When tetragonal BaCaNb<sub>2</sub>O<sub>6</sub> in P4/mmm is calculated with WC (remark: doubtful: it includes the strain energy of another functional's geometry), the formation energy per atom is -3.02 eV atom⁻¹.
When trigonal V<sub>3</sub>RuCN<sub>3</sub> in P3m1 is calculated with DFT (PBE) (remark: doubtful: it includes the strain energy of another functional's geometry), the formation energy per atom is -0.57 eV atom⁻¹.
When tetragonal Ni<sub>2</sub>Au<sub>3</sub>Al<sub>3</sub> in P4mm is calculated with WC (remark: doubtful: it includes the strain energy of another functional's geometry), the formation energy per atom is -0.32 eV atom⁻¹.
When tetragonal Mg<sub>4</sub>As<sub>2</sub>Se in P4/mmm is calculated with PET-OMat-S (machine-learned potential), the formation energy per atom is -0.50 eV atom⁻¹.
We ran r2SCAN meta-GGA on trigonal MgCd<sub>2</sub>CoO<sub>4</sub> in P3m1 (remark: not the ground state; doubtful: it includes the strain energy of another functional's geometry) and found that its formation energy per atom is -1.51 eV atom⁻¹.
We ran r2SCAN meta-GGA on orthorhombic HfGeTa<sub>2</sub>O<sub>8</sub> in Pmm2 (remark: doubtful: it includes the strain energy of another functional's geometry) and found that its formation energy per atom is -2.68 eV atom⁻¹.
We ran PET-OMat-S (machine-learned potential) on monoclinic W<sub>3</sub>VSi<sub>8</sub> in C2/m and found that its formation energy per atom is -0.36 eV atom⁻¹.
We ran PET-OMat-S (machine-learned potential) on La2ScV in Pmm2 and found that its formation energy per atom is 0.45 eV atom⁻¹.
We ran PBE+D3(BJ) on monoclinic CuInBr<sub>2</sub>I<sub>2</sub> in P2/m and found that its formation energy per atom is -0.69 eV atom⁻¹.
We ran DFT-LDA on Zn6S5Se in P3m1 and found that its formation energy per atom is -0.89 eV atom⁻¹.
When Ti3MoS8 in P-6m2 is calculated with PBE+D3(BJ), the formation energy per atom is -1.19 eV atom⁻¹.
We ran DFT (PBE) on Sc6InN7 in Immm and found that its formation energy per atom is -1.58 eV atom⁻¹.